Calculated properties

- RuO4* on Ru(10-15): rev-vdW-DF2 shortest bond from adsorbate Ru to surface Ru 2.58 Å, shortest bond from adsorbate O to surface Ru 1.85 Å, longest Ru-O bond length within the adsorbate 2.09 Å